First-principles data

elementary step SiH3CH3* → SiH2CH3* + H* on tetragonal WSi2(112) (Si termination) with CH3 pre-adsorbed at 4.8 per nm², surface cell area 1.24 nm²
functional: optB88-vdW//rev-vdW-DF2
remark: the same calculation in rev-vdW-DF2 missed its lab check on clean surfaces' barriers; the surface itself rearranges; the layer rearranges into a higher form than its reference, and a lower one may exist; the barrier may be too low, as DFT didn't follow the whole path; DFT didn't follow the whole path; it binds differently on the clean surface
change in apparent activation energy relative to the clean surface, both measured from the gas phase: 0.55 eV

baddeleyite-type hafnium dioxide, Y-for-Hf substitution neighboring a Ti-for-Hf substitution (Y_Hf–Ti_Hf), ground-state structure at each charge state q
functional: DD-r2SCAN
remark: not checked against measurements
relaxation volume of the defect with charge -1, electron chemical potential at the VBM: 3.8 Å^3
defect relaxation volume in charge state -1 at E_F = E_CBM: 2.6 Å^3
gradient of formation energy against tensile biaxial strain, (001) plane, charge -1, p-type limit (E_F at VBM): -30 meV/%
slope of defect formation energy vs. tensile strain, uniaxial stress along [100], charge -1, Fermi level at the valence band edge: -58 meV/%

HfO2:Ag (6.25 cat%) in the monoclinic P21/c phase with compensating V_O on 4.69% of sites, no applied stress, one SQS realization with cell contents Hf30Ag2O61
functional: r2SCAN+rVV10
mass density ρ: 9.872 g/cm3
effective polar phonon frequency: 343 cm-1

Si–Ge bond cleavage in Si(GeH3)(OH)2-GeH3 (a cluster model of SiGe) by OH⁻ in aqueous solution, plus 6 explicit H2O, etchant conc. 1 M, proceeding associatively
functional: ωB97M-V/SMD//B3LYP-D4
remark: this method missed its lab check
ΔG(separated reactants → product complex) at 25 °C: -114.9 kJ/mol